Simulation summary

Formula	System	Method	d_min(N–N) [Å]	Longest N–N bond [Å]	N–W bond length to the surface [Å]	Height above the topmost non-hydrogen atom of the adsorbate-free surface [Å]
clean W(110) surface	N atom (bonded to 2 N, and to W of the surface) of intact adsorbed benzotriazole, adsorbate coverage of 0.88 per nm²	r2SCAN+rVV10	1.43	1.53	2.17	2.0